Computed values

Compound; Space group; Functional; Remark; net magnetization [Bohr magnetons per atom]
tetragonal CdF2; P42/mnm, #136; r²SCAN; -; 0.00
orthorhombic Mo2Nb2O11; Cmm2, #35; r2SCAN+U; -; 0.00
Ca4Sc2O5; P-3m1; r²SCAN; -; 0.08
rhombohedral SnTi2SrO6; R32, #155; r²SCAN; -; 0.00
NiS; P213; r²SCAN; the magnetic order is undecided; 0.26
hexagonal Tc5Mo3Zr4; P-6m2, #187; r²SCAN; -; 0.00
trigonal AlMoSi; P3112, #151; GGA-PBEsol; -; 0.00
monoclinic CuGeAsTe; P21/c, #14; r²SCAN; -; 0.00
tetragonal ordered In0.25Al0.75Bi; I-42m, #121; r²SCAN; -; 0.00
orthorhombic NiSiSe; Pca21, #29; r2SCAN+rVV10; -; 0.00
rhombohedral MoTiNa2O6; R3, #146; r2SCAN+U; -; 0.00
tetragonal AuZnCuSiTe4; I-4, #82; HSE06+D3; -; 0.00
orthorhombic CTe2; Cmce, #64; HSE06+D3; -; 0.00
Be2PH; R-3m; r2SCAN+rVV10; -; 0.00
cubic AlCa2GeO6; Fm-3m, #225; r2SCAN+rVV10; -; 0.00
tetragonal ordered Hg0.5Cd0.5S; P-4m2, #115; r2SCAN+rVV10; -; 0.00